crystal; space group; functional; shear modulus μ [GPa]; elastic modulus [GPa]
AlPt₂; Pmma; r2SCAN; 95; 250
ScPd; Pm-3m; r2SCAN; 40; 107
Au₅Pd₅Mn₂; C2/m; r²SCAN+rVV10; 53; 144
Mo₂TaB₂; Cmmm; r2SCAN; 201; 495